Computed values

TiSn2NbSe8 [P3m1], -3% biaxial strain in the (0001) plane by r2SCAN+D3(BJ) → average DOS within approximately ±0.4 eV of the Fermi level 0.261 states/eV per atom, strain energy 21.04 meV per atom, average of the two in-plane principal stresses (tension taken as positive) -4.885 GPa
C10H6Cl2AuI4N2 [P-1] by DFT-LDA → average DOS within approximately ±0.4 eV of the Fermi level 0.112 states/eV per atom
Co2Rh4Ni5 [P-1] by hybrid DFT (HSE06) → average DOS within approximately ±0.4 eV of the Fermi level 0.319 states/eV per atom, spin polarisation of the electronic states near the Fermi level -21.31 %, maximum local spin moment 2.372 μB
Mg2AgAu3Cd10 [Cm] by DFT (PBEsol) → average DOS within approximately ±0.4 eV of the Fermi level 0.277 states/eV per atom
UOsGa5 [P4/mmm], +1% biaxial strain in the (100) plane by DFT (PBEsol) → average DOS within approximately ±0.4 eV of the Fermi level 0.818 states/eV per atom, maximum local spin moment 1.639 μB, strain energy 2.843 meV per atom, average of the two in-plane principal stresses (tension taken as positive) 2.498 GPa
Ir2CoPtSi2 [P3m1] by DFT (r2SCAN) → average DOS within approximately ±0.4 eV of the Fermi level 0.402 states/eV per atom, spin polarisation of the electronic states near the Fermi level -19.77 %, maximum local spin moment 1.824 μB
WV3S4Se2Te2 [P3m1] by rev-vdW-DF2 → average DOS within approximately ±0.4 eV of the Fermi level 0.533 states/eV per atom, spin polarisation of the electronic states near the Fermi level -15.64 %, maximum local spin moment 0.855 μB
Mg3ZnHf4Co6 [Pm] by DFT (PBEsol) → average DOS within approximately ±0.4 eV of the Fermi level 0.798 states/eV per atom
Zr2MnCu [P4/mmm], P4/mmm order with 33% unlike pairs by r2SCAN-L → average DOS within approximately ±0.4 eV of the Fermi level 0.869 states/eV per atom
CrNi2S4 [P-1] by DFT (r2SCAN) (remark: not the ground state) → average DOS within approximately ±0.4 eV of the Fermi level 0.478 states/eV per atom, maximum local spin moment 2.372 μB
La4AgS7 [C2/m], +2.4% biaxial strain in the (010) plane by DFT (PBEsol) (remark: doubtful: a missing or small moment may come from starting with too little spin, or none) → average DOS within approximately ±0.4 eV of the Fermi level 0.060 states/eV per atom
TaSn4S6Se4 [P3m1] by BEEF-vdW → average DOS within approximately ±0.4 eV of the Fermi level 0.189 states/eV per atom